First-principles data

revPBE gives a (010) slab of WP₂ [#36] (slab thickness = 16.7 Å) (remark: doubtful: it includes the strain energy of another functional's geometry) a γ_surf of 1.23 J m-2.
optB88-vdW gives the (111) surface of PtCu3 [Pm-3m] (10.8 Å film) (remark: doubtful: it includes the strain energy of another functional's geometry) a γ_surf of 1.62 J m-2.
r2SCAN+SOC gives a (110) slab of face-centered cubic Au (slab thickness = 13.0 Å) (remark: doubtful: it includes the strain energy of another functional's geometry) a γ_surf of 1.12 J m-2. When Au (fcc, Fm-3m) is measured, the mean surface energy is 1.4 J/m² (solid surface tension).
PBEsol predicts that a (001) slab of SnAg₂BaSe₄ [#23] (slab thickness = 8.6 Å) (remark: doubtful: it includes the strain energy of another functional's geometry) has a γ_surf of 0.30 J m-2.
PET-OMat-S (machine-learned potential) predicts that a (110) slab of Ni₃Pt [#123] (slab thickness = 7.4 Å) has a γ_surf of 2.17 J m-2.
PET-OMAD-S+D3(BJ) (machine-learned potential) gives the (100) surface of InAlP2 [Pmn21] (4.0 Å film) a γ_surf of 0.92 J m-2.
PBEsol predicts that a (110) slab of sphalerite ZnSe (slab thickness = 10.0 Å) has a γ_surf of 0.42 J m-2. Experiment gives it a surface energy of 0.6 J/m² ((110) face, fracture energy, fracture experiments).
SevenNet-0 (machine-learned potential) gives a (112̄0) slab of ZrCaSb₂ [#166] (slab thickness = 6.3 Å) a γ_surf of 0.76 J m-2.
RPBE predicts that a (100) slab of rutile GeO₂ (slab thickness = 8.8 Å) (remark: doubtful: it includes the strain energy of another functional's geometry) has a γ_surf of 0.44 J m-2.
r2SCAN predicts that a (111) slab of PdSe₂ [#205] (slab thickness = 7.2 Å) (remark: doubtful: it includes the strain energy of another functional's geometry) has a γ_surf of 0.70 J m-2.
MACE-MPA-0 (machine-learned potential) gives a (001) slab of BiIn [#129] (slab thickness = 10.0 Å) a γ_surf of 0.13 J m-2.
PBE gives a (010) slab of NiPtTi₂Si₂ [#11] (slab thickness = 7.4 Å) (remark: doubtful: it includes the strain energy of another functional's geometry) a γ_surf of 2.42 J m-2.
r2SCAN+rVV10 predicts that a (100) slab of Co₂CeSi₂ [#139] (slab thickness = 7.8 Å) has a γ_surf of 2.17 J m-2.
r2SCAN predicts that a (100) slab of Al₄N₃F₃ [#5] (slab thickness = 16.4 Å) (remark: doubtful: it includes the strain energy of another functional's geometry) has a γ_surf of 1.96 J m-2.
MACE-MPA-0 (machine-learned potential) gives a (112̄0) slab of ordered Sn₀.₅Ge₀.₅Se₀.₅Te₀.₅ [#160] (slab thickness = 6.4 Å) a γ_surf of 0.34 J m-2.
r2SCAN+SOC gives a (101) slab of In₂Au₄Rb [#140] (slab thickness = 6.0 Å) (remark: doubtful: it includes the strain energy of another functional's geometry) a γ_surf of 0.60 J m-2.